Computed values

Formula, Symmetry, Functional, Result
orthorhombic PrIn₂Cl₅, Pnma, r2SCAN+rVV10, square root of the a-axis mean-square displacement of Pr at 298 K 0.133 Å; root-mean-square displacement of praseodymium atoms along b at 298 K 0.107 Å; rms vibrational amplitude of praseodymium in the c direction at 298 K 0.123 Å; square root of the a-axis mean-square displacement of In at 298 K 0.185 Å; root-mean-square displacement of indium atoms along b at 298 K 0.201 Å; rms vibrational amplitude of indium in the c direction at 298 K 0.197 Å
orthorhombic KGe₃As₃, Pnma, r2SCAN+rVV10, square root of the a-axis mean-square displacement of K at 298 K 0.197 Å; root-mean-square displacement of potassium atoms along b at 298 K 0.147 Å; rms vibrational amplitude of potassium in the c direction at 298 K 0.154 Å; square root of the a-axis mean-square displacement of Ge at 298 K 0.117 Å; root-mean-square displacement of germanium atoms along b at 298 K 0.098 Å; rms vibrational amplitude of germanium in the c direction at 298 K 0.125 Å
rhombohedral RuIrF₆, R-3, r2SCAN, rms vibrational amplitude of ruthenium in the c direction at 298 K 0.073 Å; root-mean-square displacement of ruthenium perpendicular to the c axis at 298 K 0.072 Å; rms vibrational amplitude of iridium in the c direction at 298 K 0.071 Å; root-mean-square displacement of iridium perpendicular to the c axis at 298 K 0.072 Å; rms vibrational amplitude of fluorine in the c direction at 298 K 0.112 Å; root-mean-square displacement of fluorine perpendicular to the c axis at 298 K 0.099 Å
Cd4OS3, Pmn21, r2SCAN, square root of the a-axis mean-square displacement of S at 298 K 0.118 Å; root-mean-square displacement of sulfur atoms along b at 298 K 0.119 Å; rms vibrational amplitude of sulfur in the c direction at 298 K 0.124 Å
monoclinic CrTeS₄, P2/m, r2SCAN+rVV10, square root of the a-axis mean-square displacement of Cr at 298 K 0.073 Å; root-mean-square displacement of chromium atoms along b at 298 K 0.073 Å; rms vibrational amplitude of chromium in the c direction at 298 K 0.101 Å; square root of the a-axis mean-square displacement of Te at 298 K 0.082 Å; root-mean-square displacement of tellurium atoms along b at 298 K 0.075 Å; rms vibrational amplitude of tellurium in the c direction at 298 K 0.116 Å
monoclinic Li₅TaO₅, C2/m, r2SCAN, square root of the a-axis mean-square displacement of Li at 298 K 0.112 Å; root-mean-square displacement of lithium atoms along b at 298 K 0.107 Å; rms vibrational amplitude of lithium in the c direction at 298 K 0.103 Å; square root of the a-axis mean-square displacement of Ta at 298 K 0.060 Å; root-mean-square displacement of tantalum atoms along b at 298 K 0.059 Å; rms vibrational amplitude of tantalum in the c direction at 298 K 0.058 Å
orthorhombic BaErCuS₃, Cmcm, r2SCAN, square root of the a-axis mean-square displacement of Cu at 298 K 0.120 Å; root-mean-square displacement of copper atoms along b at 298 K 0.111 Å; rms vibrational amplitude of copper in the c direction at 298 K 0.103 Å; square root of the a-axis mean-square displacement of S at 298 K 0.084 Å; root-mean-square displacement of sulfur atoms along b at 298 K 0.090 Å; rms vibrational amplitude of sulfur in the c direction at 298 K 0.089 Å
SrCo2F6, P-31m, r2SCAN+U, rms vibrational amplitude of strontium in the c direction at 298 K 0.085 Å; root-mean-square displacement of strontium perpendicular to the c axis at 298 K 0.103 Å; rms vibrational amplitude of cobalt in the c direction at 298 K 0.112 Å; root-mean-square displacement of cobalt perpendicular to the c axis at 298 K 0.089 Å; rms vibrational amplitude of fluorine in the c direction at 298 K 0.141 Å; root-mean-square displacement of fluorine perpendicular to the c axis at 298 K 0.125 Å